Calculated properties

We ran r²SCAN on Al on a lattice site (Al$_\text{Si}$) in diamond cubic silicon (Fd$\bar{3}$m) (defect with full tetrahedral symmetry, q = -1) and found that its mean Al–Si distance over 4 neighbors of the defect Al atom in a 64-site cell with one k-point is 2.410 angstrom and its net μ$_{spin}$ is 0 μ_B.